Relaxed structures from a DFT study of interstitial H at the Sb core of the 30° Shockley partial in GaSb (F-43m)

They can include metastable forms and reference structures, such as a clean host or a free molecule. Learned potentials proposed many of the starting structures, and made any amorphous part.

The defect in the dipole's cell (Ga288HSb288, charge -1), relaxed in r2SCAN:
577
Lattice="23.1983 -21.2788 1.0439 21.9976 21.2788 -0.9209 0 0 17.3492" pbc="T T T"
Sb 13.522 10.179 -0.388
Ga 31.083 11.087 -0.316
Sb 18.605 6.633 -0.198
Sb 26.135 6.627 -0.164
Ga 21.116 7.51 -0.163
Ga 28.63 7.513 -0.223
Sb 21.091 10.166 -0.176
Sb 28.6 10.166 -0.227
Ga 23.599 11.049 -0.17
Ga 16.046 11.053 -0.249
Sb 16.073 13.717 -0.218
Ga 26.108 14.596 -0.167
Sb 23.712 3.085 -0.079
Ga 18.666 3.976 -0.127
Ga 26.204 3.974 -0.107
Sb 23.605 13.706 -0.132
Ga 18.596 14.594 -0.142
Sb 18.66 17.251 -0.052
Sb 26.148 17.252 -0.084
Ga 16.356 0.438 0.044
Ga 21.182 18.15 -0.022
Sb 13.888 -0.476 0.119
Ga 23.833 0.432 0.052
Ga 14.014 -3.126 0.291
Ga 29.066 -3.098 0.264
Sb 31.695 -7.508 0.434
Sb 34.228 -3.88 0.433
Ga 11.576 -6.69 0.471
Ga 34.212 -6.566 0.535
Sb 11.551 -4.051 0.457
Sb 9.079 -7.558 0.637
Ga 6.651 -3.132 0.767
H 9.976 -0.61 0.756
Ga 36.774 -3.039 0.93
Sb 6.794 -0.459 0.936
Ga 4.328 0.458 1.021
Sb 44.578 -0.462 1.197
Ga 42.109 0.445 1.256
Sb 4.588 3.112 1.306
Sb 36.933 -0.393 1.408
Ga 7.142 3.976 1.377
Sb 7.191 6.641 1.483
Ga 37.319 4.054 1.623
Sb 37.359 6.692 1.658
Ga 9.727 7.492 1.688
Sb 12.349 3.047 1.838
Sb 34.833 3.22 1.825
Ga 32.364 7.573 1.796
Sb 32.344 10.212 1.823
Ga 12.259 11.094 1.753
Ga 14.859 3.97 1.949
Sb 14.812 6.632 1.864
Sb 29.891 6.639 1.936
Sb 17.314 10.174 1.934
Ga 29.95 3.983 2.004
Sb 22.375 6.622 2.014
Ga 17.33 7.514 1.956
Ga 24.877 7.503 2.006
Sb 24.845 10.156 1.995
Ga 27.344 11.037 1.952
Ga 19.831 11.053 1.99
Sb 19.847 13.711 2.029
Sb 27.332 13.686 1.989
Ga 22.36 14.598 2.047
Sb 32.52 -0.438 2.129
Sb 19.94 3.088 2.064
Sb 27.466 3.089 2.064
Ga 22.442 3.968 2.076
Sb 22.414 17.255 2.136
Ga 24.926 18.155 2.111
Sb 25.135 -0.456 2.209
Ga 20.073 0.437 2.226
Ga 27.625 0.434 2.166
Sb 17.579 -0.449 2.257
Ga 12.703 0.441 2.296
Sb 20.264 -18.168 2.384
Ga 22.77 -17.27 2.353
Sb 22.838 -14.614 2.432
Ga 25.349 -13.728 2.446
Ga 22.833 -6.643 2.439
Sb 22.772 -3.989 2.367
Ga 17.741 -3.1 2.385
Ga 25.274 -3.109 2.373
Sb 10.315 -0.659 2.435
Ga 17.852 -13.708 2.494
Sb 17.857 -11.059 2.517
Sb 25.373 -11.07 2.475
Ga 20.355 -10.178 2.472
Ga 27.89 -10.193 2.522
Sb 20.332 -7.525 2.452
Sb 27.881 -7.533 2.493
Ga 15.308 -6.651 2.525
Sb 15.258 -3.999 2.465
Sb 30.355 -3.983 2.476
Ga 32.863 -3.056 2.529
Ga 12.842 -10.181 2.639
Sb 12.813 -7.531 2.65
Ga 30.396 -6.643 2.575
Sb 32.947 -11.104 2.686
Sb 35.479 -7.504 2.74
Ga 10.33 -3.282 2.691
Ga 34.808 0.707 2.658
Ga 7.826 -6.718 2.836
Sb 7.832 -4.081 2.908
Ga 38.012 -6.656 2.983
Sb 38.066 -3.994 3.072
Ga 40.615 -3.131 3.17
Sb 3.096 -0.454 3.195
Ga 8.022 0.47 3.158
Ga 0.61 0.448 3.273
Sb 40.882 -0.476 3.406
Ga 38.418 0.39 3.508
Sb 8.411 3.087 3.569
Sb 38.541 3.08 3.732
Ga 36.111 7.574 3.836
Ga 10.991 3.878 3.936
Sb 10.993 6.571 3.899
Ga 33.628 4.175 3.984
Sb 33.592 6.783 3.977
Ga 13.514 7.496 4.006
Sb 13.519 10.177 3.952
Ga 31.097 11.055 4.023
Sb 18.6 6.627 4.141
Ga 28.637 7.517 4.112
Sb 28.601 10.167 4.111
Ga 16.041 11.058 4.091
Sb 16.063 13.726 4.123
Sb 16.151 3.084 4.16
Sb 31.212 3.093 4.155
Ga 18.664 3.971 4.214
Ga 26.205 3.968 4.228
Sb 26.143 6.623 4.17
Ga 21.111 7.506 4.176
Sb 21.089 10.163 4.16
Ga 23.596 11.047 4.168
Sb 23.604 13.704 4.206
Ga 18.588 14.596 4.201
Ga 26.109 14.592 4.177
Ga 31.279 0.41 4.307
Sb 23.714 3.084 4.254
Sb 18.645 17.254 4.298
Sb 26.15 17.25 4.259
Ga 21.167 18.152 4.319
Sb 21.383 -0.452 4.382
Sb 28.811 -0.457 4.388
Ga 16.312 0.438 4.427
Ga 23.872 0.432 4.365
Sb 24.008 -18.165 4.512
Ga 26.533 -17.271 4.527
Sb 19.015 -3.991 4.55
Ga 21.506 -3.104 4.522
Ga 19.024 -17.275 4.571
Sb 19.088 -14.617 4.642
Sb 26.603 -14.612 4.616
Ga 21.589 -13.728 4.608
Sb 21.605 -11.071 4.637
Ga 24.111 -10.187 4.639
Sb 24.094 -7.531 4.616
Ga 26.604 -6.655 4.646
Ga 19.074 -6.643 4.618
Sb 26.548 -4 4.564
Ga 14.011 -3.126 4.642
Ga 29.053 -3.103 4.607
Sb 13.819 -0.473 4.55
Ga 29.129 -13.734 4.685
Sb 29.161 -11.068 4.706
Ga 16.605 -10.178 4.694
Sb 16.58 -7.53 4.678
Sb 14.113 -11.068 4.775
Ga 31.687 -10.185 4.827
Sb 31.7 -7.506 4.77
Sb 34.246 -3.883 4.767
Ga 11.564 -6.678 4.855
Ga 34.22 -6.569 4.869
Sb 11.54 -4.023 4.895
Sb 9.079 -7.579 4.984
Ga 6.659 -3.148 5.124
Ga 36.814 -3.083 5.245
Ga 34.894 0.702 5.171
Sb 6.837 -0.48 5.314
Ga 4.364 0.453 5.376
Sb 44.528 -0.458 5.545
Ga 42.045 0.445 5.629
Sb 4.588 3.111 5.648
Sb 37.173 -0.464 5.69
Ga 7.131 3.99 5.73
Sb 7.189 6.65 5.823
Ga 37.345 4.06 5.911
Sb 37.367 6.696 5.978
Ga 9.725 7.495 6.03
Sb 34.875 3.199 6.073
Ga 12.257 11.096 6.092
Sb 12.318 3.015 6.194
Sb 14.799 6.612 6.206
Ga 32.357 7.575 6.183
Sb 32.344 10.209 6.188
Ga 14.844 3.942 6.293
Ga 29.941 3.983 6.303
Sb 22.38 6.623 6.349
Sb 29.884 6.638 6.276
Ga 17.32 7.501 6.294
Ga 24.881 7.502 6.338
Sb 17.309 10.164 6.269
Sb 24.845 10.155 6.331
Ga 19.827 11.043 6.326
Ga 27.344 11.034 6.292
Sb 27.331 13.683 6.333
Sb 32.745 -0.379 6.411
Sb 19.952 3.089 6.399
Sb 27.459 3.086 6.404
Ga 22.45 3.969 6.412
Sb 19.845 13.701 6.363
Ga 22.356 14.591 6.383
Ga 24.916 18.152 6.449
Ga 20.132 0.439 6.536
Ga 27.578 0.432 6.544
Sb 22.409 17.249 6.467
Sb 17.656 -0.459 6.558
Sb 25.102 -0.461 6.566
Sb 20.252 -18.168 6.726
Ga 22.762 -17.27 6.694
Sb 22.771 -3.992 6.704
Ga 17.762 -3.112 6.715
Ga 25.271 -3.112 6.711
Sb 22.833 -14.613 6.771
Ga 17.859 -13.707 6.822
Ga 25.346 -13.724 6.784
Sb 25.374 -11.065 6.812
Ga 20.357 -10.178 6.808
Sb 20.331 -7.526 6.789
Sb 27.89 -7.523 6.831
Ga 22.831 -6.645 6.776
Sb 15.283 -4.015 6.796
Sb 30.377 -3.96 6.808
Ga 12.557 0.403 6.76
Sb 17.859 -11.059 6.852
Ga 27.892 -10.185 6.864
Ga 15.327 -6.668 6.856
Ga 30.408 -6.626 6.909
Ga 32.891 -3.016 6.851
Sb 32.945 -11.102 7.025
Ga 12.859 -10.236 6.963
Sb 12.852 -7.602 6.962
Sb 35.473 -7.502 7.082
Ga 7.827 -6.724 7.178
Ga 10.311 -3.254 7.151
Ga 38.003 -6.651 7.333
Sb 7.821 -4.086 7.274
Sb 38.044 -3.987 7.438
Ga 40.588 -3.116 7.517
Sb 3.073 -0.455 7.511
Ga 0.608 0.454 7.581
Ga 7.945 0.463 7.559
Sb 10.301 -0.675 7.81
Sb 40.761 -0.451 7.787
Ga 38.277 0.486 7.937
Sb 8.392 3.082 7.913
Sb 38.509 3.145 8.082
Sb 10.987 6.573 8.24
Ga 36.119 7.544 8.174
Ga 10.979 3.884 8.284
Ga 33.642 4.005 8.296
Sb 33.629 6.661 8.303
Ga 13.51 7.495 8.345
Sb 13.517 10.175 8.288
Sb 28.598 10.156 8.45
Ga 16.043 11.05 8.426
Ga 31.081 11.069 8.364
Sb 16.173 3.081 8.495
Sb 31.176 3.117 8.483
Ga 18.675 3.978 8.547
Sb 18.608 6.633 8.477
Sb 26.135 6.623 8.51
Ga 21.118 7.509 8.512
Ga 28.629 7.505 8.453
Sb 21.089 10.165 8.499
Ga 23.596 11.046 8.505
Sb 16.068 13.714 8.456
Sb 23.597 13.702 8.545
Ga 18.591 14.592 8.532
Ga 26.098 14.59 8.517
Ga 31.402 0.475 8.554
Sb 23.715 3.083 8.594
Ga 26.206 3.971 8.567
Sb 18.651 17.249 8.62
Sb 26.126 17.244 8.6
Sb 21.369 -0.455 8.732
Sb 28.91 -0.449 8.688
Ga 16.458 0.441 8.726
Ga 23.849 0.43 8.718
Ga 21.171 18.15 8.651
Sb 24.008 -18.163 8.848
Sb 14.013 -0.49 8.819
Ga 19.019 -17.268 8.915
Ga 26.531 -17.267 8.867
Ga 21.584 -13.725 8.947
Sb 19.018 -3.997 8.89
Sb 26.555 -3.99 8.9
Ga 21.507 -3.107 8.861
Ga 29.065 -3.099 8.938
Sb 19.08 -14.611 8.983
Sb 26.602 -14.609 8.952
Ga 29.129 -13.739 9.032
Sb 21.605 -11.067 8.975
Sb 29.16 -11.071 9.048
Ga 16.603 -10.193 9.032
Ga 24.111 -10.183 8.977
Sb 16.581 -7.543 9.019
Sb 24.098 -7.526 8.953
Ga 19.073 -6.65 8.958
Ga 26.609 -6.647 8.983
Ga 14.039 -3.153 8.974
Sb 14.112 -11.094 9.12
Sb 31.694 -7.505 9.11
Sb 34.228 -3.878 9.108
Ga 31.684 -10.184 9.166
Ga 11.616 -6.828 9.169
Ga 34.212 -6.564 9.21
Sb 11.628 -4.217 9.188
Sb 9.083 -7.58 9.323
Ga 6.617 -3.127 9.466
Ga 36.775 -3.037 9.604
Sb 6.656 -0.455 9.663
Ga 4.217 0.472 9.736
Sb 44.557 -0.461 9.857
Ga 42.093 0.448 9.92
Sb 4.57 3.115 9.994
Sb 36.937 -0.391 10.081
Ga 7.134 3.966 10.089
Sb 7.185 6.634 10.17
Ga 37.319 4.054 10.299
Sb 37.358 6.692 10.336
Ga 9.721 7.492 10.373
Ga 12.257 11.094 10.428
Sb 12.365 3.031 10.513
Sb 34.833 3.219 10.5
Sb 14.814 6.628 10.538
Ga 32.364 7.562 10.472
Sb 32.348 10.198 10.5
Ga 14.87 3.966 10.625
Sb 29.89 6.632 10.612
Ga 17.331 7.513 10.63
Sb 17.313 10.173 10.609
Ga 27.347 11.041 10.627
Sb 19.952 3.09 10.737
Sb 27.465 3.086 10.74
Ga 22.45 3.972 10.749
Ga 29.949 3.978 10.679
Sb 22.381 6.625 10.688
Ga 24.881 7.506 10.68
Sb 24.848 10.159 10.67
Ga 19.829 11.05 10.665
Sb 19.84 13.708 10.704
Sb 27.34 13.69 10.664
Ga 22.35 14.594 10.723
Sb 10.366 -0.688 10.785
Sb 32.52 -0.437 10.806
Ga 27.623 0.432 10.843
Sb 22.394 17.25 10.811
Ga 24.898 18.151 10.791
Sb 17.666 -0.458 10.923
Sb 25.132 -0.456 10.887
Ga 12.75 0.421 10.95
Ga 20.134 0.441 10.895
Ga 22.762 -17.266 11.029
Sb 22.773 -3.989 11.044
Ga 25.275 -3.108 11.048
Sb 20.258 -18.167 11.059
Sb 22.833 -14.611 11.107
Ga 25.344 -13.725 11.122
Ga 20.355 -10.178 11.148
Sb 20.332 -7.526 11.13
Ga 22.833 -6.643 11.114
Sb 15.293 -4.019 11.14
Ga 17.769 -3.112 11.055
Ga 17.852 -13.71 11.169
Sb 17.856 -11.061 11.195
Sb 25.37 -11.067 11.15
Ga 27.887 -10.191 11.203
Sb 27.879 -7.531 11.171
Ga 15.331 -6.671 11.196
Sb 30.353 -3.981 11.151
Ga 32.862 -3.055 11.204
Ga 12.867 -10.255 11.316
Sb 12.865 -7.627 11.329
Ga 30.394 -6.642 11.251
Ga 10.364 -3.291 11.324
Ga 34.811 0.706 11.334
Sb 32.943 -11.104 11.363
Sb 35.477 -7.504 11.414
Ga 7.834 -6.7 11.512
Sb 7.848 -4.06 11.585
Ga 38.01 -6.656 11.658
Sb 38.064 -3.994 11.747
Ga 40.612 -3.129 11.845
Ga 8.081 0.403 11.784
Sb 2.998 -0.459 11.882
Ga 0.54 0.456 11.951
Sb 40.883 -0.474 12.082
Ga 38.419 0.391 12.184
Sb 8.447 3.036 12.24
Sb 38.539 3.082 12.411
Ga 36.115 7.565 12.525
Ga 11.015 3.869 12.616
Sb 10.999 6.563 12.57
Sb 13.52 10.178 12.624
Ga 33.628 4.173 12.661
Sb 33.593 6.78 12.655
Ga 13.516 7.498 12.679
Ga 31.097 11.057 12.694
Sb 16.169 3.086 12.832
Sb 31.211 3.092 12.832
Sb 18.608 6.633 12.814
Sb 26.144 6.624 12.846
Ga 21.117 7.51 12.849
Ga 28.637 7.517 12.786
Sb 21.092 10.166 12.835
Sb 28.603 10.166 12.784
Ga 23.598 11.049 12.842
Ga 16.042 11.06 12.765
Sb 16.061 13.726 12.798
Ga 26.106 14.595 12.846
Sb 23.715 3.085 12.93
Ga 18.673 3.978 12.884
Ga 26.205 3.969 12.904
Sb 23.604 13.705 12.878
Ga 18.586 14.596 12.877
Sb 26.149 17.25 12.923
Ga 23.875 0.434 13.05
Ga 31.278 0.41 12.985
Sb 18.64 17.254 12.974
Ga 21.161 18.152 12.999
Sb 28.809 -0.456 13.066
Sb 21.389 -0.45 13.076
Ga 16.386 0.439 13.056
Sb 23.995 -18.163 13.19
Ga 19.021 -17.273 13.249
Ga 26.522 -17.263 13.211
Sb 19.02 -3.991 13.234
Sb 26.545 -3.997 13.242
Ga 21.51 -3.103 13.202
Sb 13.926 -0.468 13.165
Sb 19.085 -14.616 13.32
Sb 26.597 -14.607 13.293
Ga 21.585 -13.726 13.286
Sb 21.602 -11.069 13.315
Ga 24.108 -10.185 13.316
Sb 24.091 -7.529 13.294
Ga 26.601 -6.652 13.323
Ga 19.077 -6.643 13.299
Ga 14.021 -3.127 13.29
Ga 29.051 -3.102 13.283
Ga 29.128 -13.741 13.373
Sb 29.161 -11.073 13.385
Ga 16.607 -10.179 13.374
Sb 16.584 -7.531 13.364
Sb 31.699 -7.507 13.445
Sb 34.246 -3.883 13.442
Sb 14.12 -11.08 13.477
Ga 31.685 -10.185 13.504
Ga 11.596 -6.73 13.482
Ga 34.219 -6.569 13.544
Sb 11.578 -4.099 13.506
Sb 9.091 -7.579 13.65
Ga 6.645 -3.115 13.786
Ga 34.897 0.7 13.848
Ga 36.815 -3.083 13.921
Sb 6.766 -0.452 13.953
Ga 4.306 0.456 14.017
Sb 44.511 -0.459 14.241
Ga 42.034 0.444 14.316
Sb 4.586 3.105 14.318
Sb 37.177 -0.464 14.368
Ga 7.154 3.938 14.404
Sb 7.197 6.615 14.495
Ga 37.345 4.06 14.594
Sb 34.875 3.198 14.75
Sb 37.367 6.696 14.668
Ga 9.727 7.486 14.7
Sb 10.218 -0.629 14.841
Ga 12.257 11.094 14.765
Sb 12.359 3.015 14.853
Sb 14.812 6.626 14.874
Ga 32.357 7.581 14.858
Sb 17.315 10.172 14.943
Sb 32.344 10.216 14.861
Ga 14.856 3.963 14.96
Ga 29.94 3.986 14.979
Sb 22.381 6.626 15.025
Sb 29.884 6.641 14.951
Ga 17.328 7.512 14.966
Ga 24.882 7.506 15.013
Sb 24.849 10.16 15.005
Ga 19.832 11.048 15.001
Ga 27.348 11.044 14.963
Sb 19.849 13.705 15.038
Sb 27.342 13.694 14.998
Sb 32.747 -0.38 15.086
Sb 19.949 3.092 15.076
Sb 27.459 3.088 15.08
Ga 22.448 3.971 15.088
Ga 22.36 14.595 15.057
Sb 22.415 17.251 15.141
Ga 24.924 18.153 15.116
Sb 17.633 -0.45 15.248
Ga 20.114 0.441 15.225
Ga 27.575 0.434 15.224
Sb 25.098 -0.459 15.251
Ga 12.571 0.376 15.294
Sb 20.248 -18.168 15.403
Ga 22.757 -17.268 15.372
Sb 22.831 -14.612 15.448
Sb 22.768 -3.99 15.386
Ga 17.752 -3.104 15.392
Ga 25.268 -3.11 15.39
Ga 17.858 -13.704 15.503
Ga 25.343 -13.722 15.462
Sb 17.857 -11.056 15.535
Sb 25.373 -11.064 15.488
Ga 20.355 -10.176 15.489
Ga 27.891 -10.184 15.538
Sb 20.329 -7.523 15.473
Sb 27.89 -7.521 15.505
Ga 15.318 -6.652 15.532
Ga 22.829 -6.643 15.456
Sb 15.27 -4 15.468
Sb 30.378 -3.96 15.483
Ga 32.891 -3.016 15.526
Ga 30.409 -6.626 15.584
Sb 32.945 -11.109 15.697
Ga 12.853 -10.211 15.652
Sb 12.838 -7.572 15.65
Ga 10.318 -3.114 15.657
Sb 35.473 -7.504 15.756
Ga 7.835 -6.694 15.836
Sb 7.856 -4.055 15.911
Ga 38.003 -6.652 16.009
Sb 38.045 -3.988 16.114
Ga 40.589 -3.118 16.196
Sb 3.085 -0.457 16.188
Ga 8.173 0.391 16.15
Ga 0.619 0.452 16.267
Sb 40.763 -0.454 16.476
Ga 38.278 0.482 16.619
Sb 8.432 3.042 16.587
Sb 38.511 3.14 16.761
Ga 10.993 3.882 16.93
Sb 10.999 6.572 16.908
Ga 36.113 7.563 16.858
Ga 33.642 4.01 16.971
Sb 33.628 6.667 16.979
Ga 13.517 7.501 17.014
Ga 31.404 0.477 17.228
Sb 16.16 3.087 17.167
Sb 31.177 3.12 17.158
Sb 21.345 -0.451 17.422
Sb 28.913 -0.448 17.363
Sb 24.013 -18.164 17.52
Ga 26.537 -17.267 17.535
Ga 21.496 -3.104 17.541
Ga 19.02 -17.269 17.593
Sb 26.605 -14.61 17.625
Ga 21.585 -13.725 17.625
Sb 24.099 -7.527 17.629
Ga 19.063 -6.642 17.638
Sb 19.003 -3.988 17.572
Sb 26.556 -3.989 17.576
Sb 19.082 -14.612 17.66
Ga 29.135 -13.744 17.692
Sb 21.606 -11.068 17.651
Sb 29.163 -11.075 17.716
Ga 16.596 -10.18 17.711
Ga 24.113 -10.183 17.653
Sb 16.568 -7.529 17.7
Ga 26.61 -6.646 17.657
Sb 14.101 -11.068 17.81
Ga 31.686 -10.187 17.837
